a 4-atom Ta cluster on Si(111), with one CH3 on each top Si atom (lowest heaped or upright form) was studied in r2SCAN+rVV10, where its shortest Ta-Ta distance within the cluster equals 2.52 Å, its shortest distance to a surface H atom equals 2.47 Å, its net Bader charge on the cluster equals 0.25 e, its net Hirshfeld spin moment on the cluster equals 0.0 μB and its adhesion energy against the free cluster frozen in this shape (positive if bound) equals 0.83 eV. A C atom (bonded to H and 2 C; one of 2 alike) of intact adsorbed Mo(C6H6)2 on pristine Ru(0001) (at a coverage of 0.99/nm²) was studied in PBEsol ΔSCF on r2SCAN+rVV10 geometries (remark: not checked against measurements; partly dissociated, with a bond stretched by over 18%; at best metastable, as a reacted form is lower), where its core-level C 1s binding-energy shift (relative to C bonded to H, 2 C and Mo in gaseous Mo(C6H6)2, after adding the adsorbate-free surface's work function) equals -0.50 eV.